## Ga2SbBi in #115, neutral bismuth vacancy (V_Bi), simulation box of 32 atoms
r²SCAN results
average displacement of first-nearest-neighbor atoms away from the defect site: -0.581 Å
maximum host-atom displacement Δr_max: 0.817 Å

## Sr2Pd5P2 in #123, neutral strontium vacancy (V_Sr) (16-fold site), simulation box of 36 atoms
r²SCAN results
average displacement of first-nearest-neighbor atoms away from the defect site: -0.051 Å
maximum host-atom displacement Δr_max: 0.084 Å